DFT results

| Crystal | System | Functional | Remark | Result |
|---|---|---|---|---|
| Ga vacancy near the interface of coherently strained Al0.25Ga0.75N on GaN(0001) | 6.2-Å depth in GaN relative to interface 1, (0001) (Ga-polar) GaN face adjoining Al0.25Ga0.75N, bonded to 4 N atoms | r2SCAN meta-GGA | one site in one model; one charge is only metastable; the defect moves or rebonds away from this site; the same calculation in HSE06 missed its lab check | trap energy ET − EV for the +4/+3 transition, with respect to the GaN valence band -0.40 eV |
| an O vacancy near the interface of Al2O3 on GaN(0001) | 1.1 Å into the amorphous Al2O3 from interface 1, the Ga face, (0001), of GaN against Al2O3 | HSE06 hybrid DFT | one site in one model; a metastable level; includes a wider rearrangement of the stack; a lower structure may be missing; this method missed its lab check | trap energy ET − EV for the +2/+1 transition, with respect to the GaN valence band 2.55 eV |
| interstitial H near the interface of pseudomorphic Al0.5Ga0.5N on GaN(0001) | 0.1 Å into the Al0.5Ga0.5N from interface 2, the N face, (000-1), of GaN against Al0.5Ga0.5N, bonded to 1 Ga + 1 N at charge +1, bonded to 2 Al + 1 Ga at charge -1 | HSE06 hybrid DFT | one site in one model; one charge is only metastable; this method missed its lab check | trap energy ET − EV for the +1/0 transition, with respect to the GaN valence band 3.61 eV; trap level (+1/0) below EC of GaN -0.40 eV; trap energy ET − EV for the +1/0 transition, with respect to the Al0.5Ga0.5N valence band 3.96 eV; trap level (+1/0) below EC of Al0.5Ga0.5N 0.19 eV |
| interface-adjacent H interstitial in the Si3N4/GaN(1-100) heterostructure | 0.0 Å into the GaN layer from interface 2, coordination 1 N (q = +1) and 1 Si (q = -1) | HSE06 hybrid DFT | one site in one model; one charge is only metastable; the defect moves or rebonds away from this site; the H stays a proton, with its electrons on the stack's own atoms; its depth differs with its charge; this method missed its lab check | trap energy ET − EV for the +1/0 transition, with respect to the GaN valence band 4.10 eV; trap level (+1/0) below EC of GaN -0.89 eV; Fermi level above the amorphous Si3N4 VBM at which charge states +1 and 0 have equal formation energy 3.08 eV; thermodynamic transition level (+1/0), energy below the conduction band minimum of amorphous Si3N4 1.36 eV |
| an N vacancy with added 2 F near the interface of HfO2 on GaN(0001) | 1.5 Å into the GaN from interface 1, the Ga face, (0001), of GaN against HfO2 | HSE06 hybrid DFT | one site in one model; a metastable level; this method missed its lab check | trap energy ET − EV for the 0/-1 transition, with respect to the GaN valence band 2.87 eV |
| O_i at the SiO2/GaN interface for both polarities of GaN | 3.0 Å into the GaN from interface 1, the Ga face, (0001), of GaN against SiO2, bonded to 4 Ga at charge +2, bonded to 3 Ga + 1 N at charge 0 | r2SCAN meta-GGA | one site in one model; includes a wider rearrangement of the stack; the defect moves or rebonds away from this site; the same calculation in HSE06 missed its lab check | trap energy ET − EV for the +2/+1 transition, with respect to the GaN valence band 0.86 eV; trap energy ET − EV for the +1/0 transition, with respect to the GaN valence band 1.80 eV |